According to G0W0@ωB97X-D3(BJ)//ωB97X-D3(BJ), gaseous Ru(C2H4)(CO)3 (name: tricarbonyl(ethylene)ruthenium) (remark: not checked against measurements) has a binding energy of occupied level 1, counted from the highest, with levels of like energy grouped of 8.0 eV, a binding energy of occupied level 2, counted from the highest, with levels of like energy grouped of 8.6 eV, a binding energy of occupied level 3, counted from the highest, with levels of like energy grouped of 9.1 eV, a binding energy of occupied level 4, counted from the highest, with levels of like energy grouped of 10.2 eV, a binding energy of occupied level 5, counted from the highest, with levels of like energy grouped of 11.3 eV and a binding energy of occupied level 6, counted from the highest, with levels of like energy grouped of 13.4 eV.

At the G0W0@ωB97X-D3(BJ)//ωB97X-D3(BJ) level, gaseous SiH2I2 (name: diiodosilane) shows a binding energy of occupied level 1, counted from the highest, with levels of like energy grouped of 9.8 eV, a binding energy of occupied level 2, counted from the highest, with levels of like energy grouped of 10.2 eV, a binding energy of occupied level 3, counted from the highest, with levels of like energy grouped of 10.4 eV, a binding energy of occupied level 4, counted from the highest, with levels of like energy grouped of 12.1 eV, a binding energy of occupied level 5, counted from the highest, with levels of like energy grouped of 12.7 eV and a binding energy of occupied level 6, counted from the highest, with levels of like energy grouped of 13.7 eV.

According to G0W0@ωB97X-D3(BJ)//ωB97X-D3(BJ), gaseous Ga(CF3) (name: (trifluoromethyl)gallium) has a binding energy of occupied level 1, counted from the highest, with levels of like energy grouped of 9.2 eV.

According to G0W0@ωB97X-D3(BJ)//ωB97X-D3(BJ), gaseous THF (name: tetrahydrofuran) has a binding energy of occupied level 1, counted from the highest, with levels of like energy grouped of 9.8 eV, a binding energy of occupied level 2, counted from the highest, with levels of like energy grouped of 11.6 eV, a binding energy of occupied level 3, counted from the highest, with levels of like energy grouped of 12.3 eV, a binding energy of occupied level 4, counted from the highest, with levels of like energy grouped of 12.7 eV, a binding energy of occupied level 5, counted from the highest, with levels of like energy grouped of 14.3 eV and a binding energy of occupied level 6, counted from the highest, with levels of like energy grouped of 15.0 eV.

According to G0W0@ωB97X-D3(BJ)//ωB97X-D3(BJ), gaseous MoMe(CO)3 (name: tricarbonyl(methyl)molybdenum) (remark: not checked against measurements) has a binding energy of occupied level 1, counted from the highest, with levels of like energy grouped of 7.8 eV, a binding energy of occupied level 2, counted from the highest, with levels of like energy grouped of 8.2 eV, a binding energy of occupied level 3, counted from the highest, with levels of like energy grouped of 8.4 eV, a binding energy of occupied level 4, counted from the highest, with levels of like energy grouped of 10.1 eV, a binding energy of occupied level 5, counted from the highest, with levels of like energy grouped of 10.8 eV and a binding energy of occupied level 6, counted from the highest, with levels of like energy grouped of 14.1 eV.